* P63mc CuI(11-20) on Fd-3m ZnAl2S4(100): r2SCAN+rVV10 work of separation 0.59 J/m2, shortest nearest-neighbor distance across the interface 2.22 Å, dipole-induced potential shift at the interface -0.21 eV
* I4/mcm TiSb2(101) on P-3m1 CaMg2As2(10-11): r2SCAN+rVV10 shortest nearest-neighbor distance across the interface 2.67 Å, dipole-induced potential shift at the interface 1.11 eV
* α-W (110) deposited on cubic Bi2Sn2O7 (110): r2SCAN+rVV10 (remark: this method failed a lab check: work of separation) work of separation 2.17 J/m2
* cubic TmMg (100) deposited on rhombohedral SrCeN2 (10-14): r2SCAN+rVV10 (remark: this method failed a lab check: work of separation) work of separation 2.34 J/m2
* Si→In substitution at the ScSi(010)/Si(001) junction interface, areal density 1.69 × 10¹⁴ cm⁻²: hybrid DFT (HSE06) (remark: a nearly equal site gives another shift; the Fermi level reaches a band edge; a lone dopant may differ; an idealized interface; the same calculation in r2SCAN failed its lab check) n-type Schottky barrier height 0.09 eV, barrier height for hole injection from the contact 1.06 eV
* tetragonal Hf5Te4 (110) deposited on hexagonal Ho (10-10): r2SCAN+rVV10 work of separation 1.84 J/m2, shortest nearest-neighbor distance across the interface 3.01 Å, work function of Hf5Te4 minus that of Ho -0.07 eV
* Sc5Sn3/ZnO (10-10) interface: DFT (r2SCAN) energy per unit interface area -4.23 J/m2
* α-Cr2O3 (0001) deposited on trigonal MgAl2C2 (0001): r2SCAN+rVV10 work of separation 1.45 J/m2, shortest nearest-neighbor distance across the interface 1.95 Å, dipole-induced potential shift at the interface -0.53 eV
* Rh2P/InGaP2 (001) interface: DFT (r2SCAN) energy per unit interface area 0.81 J/m2
* AlSb0.75As0.25/GaSb0.8125As0.1875 interface, strained to GaSb (001): HSE06 + SOC conduction band offset Ec(GaAs0.1875Sb0.8125) − Ec(AlAs0.25Sb0.75) -0.505 eV, valence band offset Ev(AlAs0.25Sb0.75) − Ev(GaAs0.1875Sb0.8125) -0.504 eV, calculated energy gap of AlSb0.75As0.25 1.380 eV, calculated energy gap of GaSb0.8125As0.1875 0.371 eV
* tetragonal BiOBr (001)/β-SiB3 (110) junction: r2SCAN+rVV10 with HSE06 band edges valence band offset Ev(BiOBr) − Ev(SiB3) -2.26 eV
* TaSi2/N-terminated diamond (001) interface: DFT (r2SCAN) energy per unit interface area 3.62 J/m2
* cubic Ir (111) deposited on trigonal AlPO4 (10-10): r2SCAN+rVV10 (remark: this method failed a lab check: work of separation) work of separation 0.76 J/m2
* Al2O3 with a PdSi metal gate: DFT (r2SCAN) (remark: a learned potential made the glass; this method failed a lab check: effective work function on HfO₂) Φm,eff 4.253 eV
* tetragonal Dy2O2Te (103)/cubic GaAs (110) junction: r2SCAN+rVV10 with HSE06 band edges (remark: 4f levels left out) valence band offset Ev(Dy2O2Te) − Ev(GaAs) -0.12 eV, conduction band offset Ec(Dy2O2Te) − Ec(GaAs) 0.24 eV
* R-3 MnTiO3(10-14) on R-3m BaTiF6(01-12): r2SCAN+rVV10 work of separation 1.06 J/m2, shortest nearest-neighbor distance across the interface 1.92 Å, dipole-induced potential shift at the interface 0.39 eV
* interstitial hydrogen at an abrupt SiO2/Si(111) interface, areal density 1.95 × 10¹⁴ cm⁻²: hybrid DFT (HSE06) (remark: another sort of site lies lower; energies inside the oxide are probably several eV too high; an idealized interface; this method failed its lab check) energy of the interstitial configuration in the interior of silicon, measured from the primary interface site 0.37 eV, E(interstitial at interface) − E(main interface site) 0.00 eV, relative total energy with the impurity replacing an interfacial O atom, main interface site as zero -0.68 eV, E(interstitial in SiO2 bulk) − E(main interface site) 0.94 eV
* tetragonal AlGaAs2 (100) [zincblende (110)] deposited on rocksaline MgMoN2 (10-12): r2SCAN+rVV10 work of separation 1.37 J/m2, shortest nearest-neighbor distance across the interface 1.85 Å, dipole-induced potential shift at the interface 0.33 eV
* Nb3Ga/O-terminated diamond (110) interface: DFT (r2SCAN) energy per unit interface area -4.35 J/m2
* PtSe2/MoTe2 bilayer: HSE06 with r2SCAN's spin-orbit shift calculated energy gap of MoTe2 1.367 eV, calculated energy gap of PtSe2 1.741 eV
* interface between Sc0.8Ho0.2O1.09N0.27 and WSe2 monolayer: r2SCAN with hybrid band edges (remark: a learned potential made the glass; this method failed its lab check; 4f levels left out) conduction-band offset ΔEc (Sc0.8Ho0.2O1.09N0.27 minus WSe2) 2.282 eV, valence-band offset ΔEv (barrier for holes from WSe2 into Sc0.8Ho0.2O1.09N0.27) 0.401 eV
* tetragonal ZnSiAs2 (100)/tetragonal Si3Ge (110) [diamond structure (100)] junction, fit 3: r2SCAN+rVV10 (remark: not checked against measurements) valence band offset Ev(ZnSiAs2) − Ev(Si3Ge) 0.06 eV, conduction band offset Ec(ZnSiAs2) − Ec(Si3Ge) 0.93 eV
* HfO2 with a crystalline NiRh metal gate, with 7 interfacial O atoms per nm²: r2SCAN with HSE06 band edges (remark: a learned potential made the glass; doubtful) barrier height ΦBp 2.162 eV
* HfO2 with a crystalline W3MoN4 metal gate, with 2 interfacial O atoms per nm²: r2SCAN with HSE06 band edges (remark: a learned potential made the glass; doubtful) barrier height ΦBp 3.776 eV